Simulation summary

DFT (r2SCAN) predicts that Ga₂NiRu (Fm3̄m) has a total magnetic moment per atom of 0.00 μ_B/atom.
DFT (r2SCAN) gives V6O7 (R-3) a total magnetic moment per atom of 0.00 μ_B/atom.
r2SCAN+rVV10 gives AgBaFTe (R3̄m) a total magnetic moment per atom of 0.00 μ_B/atom.
DFT (r2SCAN) predicts that AlGaS₄Si (I4̄) has a total magnetic moment per atom of 0.00 μ_B/atom.
DFT (r2SCAN) gives C₃La₂Nb₂ (P2₁/m) a total magnetic moment per atom of 0.00 μ_B/atom.
DFT (r2SCAN) predicts that As₈GaO₃₂Sc₇ (I4̄2m) has a total magnetic moment per atom of 0.00 μ_B/atom.
DFT (r2SCAN) gives CuNi₁₂VZn₂ (P4/mmm) a total magnetic moment per atom of 0.27 μ_B/atom.
DFT (r2SCAN) predicts that Ni8Cu3Ga4Sn2Ge2 (R-3m) has a total magnetic moment per atom of 0.00 μ_B/atom.
r2SCAN+U+rVV10 predicts that Cu₄O₁₅Se₄ (Pm) has a total magnetic moment per atom of 0.00 μ_B/atom.
DFT (r2SCAN) predicts that BeGe₃Ni₅ (P6₃/mcm) has a total magnetic moment per atom of 0.00 μ_B/atom.
HSEsol predicts that AgBi₇Cl₄₈K₂₄ (P1̄) has a total magnetic moment per atom of 0.00 μ_B/atom.
DFT (r2SCAN) predicts that MgAgAl (Cmcm) has a total magnetic moment per atom of 0.00 μ_B/atom.
r2SCAN+rVV10 predicts that In3PS3 (Pmn21) has a total magnetic moment per atom of 0.00 μ_B/atom.
DFT (r2SCAN) predicts that Ba₂O₃Sn (P2₁/c) has a total magnetic moment per atom of 0.00 μ_B/atom.
r2SCAN+rVV10 gives CsTe₂Tl (C2/c) a total magnetic moment per atom of 0.00 μ_B/atom.
DFT (r2SCAN) gives As₅Co₂Zr₄ (P3̄m1) a total magnetic moment per atom of 0.00 μ_B/atom.
DFT (r2SCAN) gives Cu₂HfNi₃ (R3m) a total magnetic moment per atom of 0.00 μ_B/atom.
hybrid DFT (HSE06) predicts that BeMg₃S₄ (Pmn2₁) has a total magnetic moment per atom of 0.00 μ_B/atom.
r2SCAN+U predicts that Mg₃O₈V₂ (P2₁/c) has a total magnetic moment per atom of 0.00 μ_B/atom.
hybrid DFT (HSE06) predicts that CuBeGa2Si3BN8 (Pc) has a total magnetic moment per atom of 0.00 μ_B/atom.
hybrid DFT (HSE06) predicts that Mg₇Mo₁₆O₅₆Pt (P1) has a total magnetic moment per atom of 0.00 μ_B/atom.
DFT (r2SCAN) predicts that MgN₂W (P3₁) has a total magnetic moment per atom of 0.00 μ_B/atom.
r2SCAN+rVV10 predicts that Rb2MgSiTe2Se2 (Fmm2) has a total magnetic moment per atom of 0.00 μ_B/atom.
DFT (r2SCAN) gives Bi2MgO4 (P4/ncc) a total magnetic moment per atom of 0.00 μ_B/atom.
DFT (r2SCAN) predicts that Ce₂O₆Zr (P2₁/m) has a total magnetic moment per atom of 0.00 μ_B/atom.
DFT (r2SCAN) predicts that ClErO₄W (C2/m) (remark: 4f moments left out) has a total magnetic moment per atom of 0.00 μ_B/atom.
r2SCAN+rVV10 predicts that Be₃CsP₉Si₅ (P222₁) has a total magnetic moment per atom of 0.00 μ_B/atom.
DFT (r2SCAN) predicts that P₂Ru₂Th (Pnma) has a total magnetic moment per atom of 0.00 μ_B/atom.
r2SCAN+rVV10 gives BaCsF₁₂K₂LiMg₃ (Cmcm) a total magnetic moment per atom of 0.00 μ_B/atom.
DFT (r2SCAN) predicts that Dy₃Ga₃Ru (C2/m) (remark: 4f moments left out) has a total magnetic moment per atom of 0.00 μ_B/atom.
r2SCAN+U gives LiO₅PTi (Pnma) a total magnetic moment per atom of 0.00 μ_B/atom.
DFT (r2SCAN) predicts that Ge₃SiY₄ (Pmm2) has a total magnetic moment per atom of 0.00 μ_B/atom.